Calculated properties

Crystal  System  Functional  Remark  Result
the reaction BH2OC(CH3)(CHC(CH3)(O))* → acac* + BH2* on Ir(211)  acac: acetylacetonate  harmonic transition-state theory on rev-vdW-DF2  this method missed its lab check on barriers; the barrier may be far too high, as the path may not begin at the reactant's lowest pose; the saddle is mainly another motion than the bond's breaking; further bonds break past the saddle  lg(k_rev/s⁻¹) at 300 °C, site-normalised, unit coverages 4.1; log10 of the reactive sticking coefficient at 300 °C 0.0
SiOCH model surface of methylated a-SiO2 (2.8 Si-CH3/nm², 1.4 OH/nm²)  reaction C4H12NSi* + H2O → C4H13NOSi + H* at a full inhibitor layer of bis(dimethylamino)dimethylsilane (bound by SiMe2(NMe2)2 + H* → SiC4H12N* + C2H7N; 0.7 per nm²), 1.45 nm² supercell, gas pressure 10 Pa  transition-state theory on ωB97M-V//r²SCAN+rVV10  r2SCAN+rVV10 missed its lab check on layers' densities and losses; one patch of a glass that a learned potential made; the slab may have a lower form  log10 of the net rate per site in s⁻¹ at 150 °C, ignoring competing reactions -16.6; log10 of the net rate per site in s⁻¹ at 250 °C, ignoring competing reactions -13.5; log10 of the net rate per site in s⁻¹ at 350 °C, ignoring competing reactions -11.4; log10 of the net rate per site in s⁻¹ at 450 °C, ignoring competing reactions -9.8
amorphous In-Ga-Zn-O (In:Ga:Zn = 2:1:2)  In atom (bonded to 6 O at 2.14 to 2.37 Å), defect-free, melt-quenched sample 4  r²SCAN with semicore states  such values missed their lab check, which had only other elements; a learned potential made the glass  ¹¹⁵In C_Q 172 MHz
polar orthorhombic (Pca21) HfO2 with Zr on 25% of the cation sites  zero stress, single Hf24Zr8O64 SQS, lowest-energy unconstrained switching path found, 32 f.u. reversed  r2SCAN  not checked against measurements  polarisation switching barrier 63.9 meV per formula unit
the gas-phase ion-pair formation e⁻ + Hf(OH)4 → Hf(OH)3⁺ + OH⁻ + e⁻  -  r²SCAN-D4//ωB97X-D3(BJ)  not checked against measurements  thermodynamic threshold energy at 0 K 10.34 eV
gas-phase reaction HfMe(OMe)3 → Hf(OMe)3 + Me  -  r²SCAN-D4//PBE0-D3(BJ)  not checked against measurements  enthalpy of bond dissociation at 298 K 299.0 kJ/mol
Si substituting for Al at the Σ5 (310)[001] symmetric tilt grain boundary in CsCl-type RhAl  one solute atom per 0.84 nm²  r2SCAN  not checked against measurements  ΔW_sep per solute atom (Rice-Wang), solute at the most stable site of either fracture surface, negative for embrittlement -0.44 eV; change in work of separation per unit area (solute at its most stable site on either fracture surface) -0.08 J/m^2; FS segregation energy of the solute from a substitutional site in bulk RhAl, minimum-energy site on either fracture surface (negative = bound) -1.00 eV
SiCl(a) → Cl(a) + Si(a) dissociation step on the Mo(110) facet  -  r²SCAN+rVV10//rev-vdW-DF2  the same calculation in rev-vdW-DF2 missed its lab check; the saddle is mainly another motion than the bond's breaking  activation energy (E_a) relative to the adsorbed reactant state 0.41 eV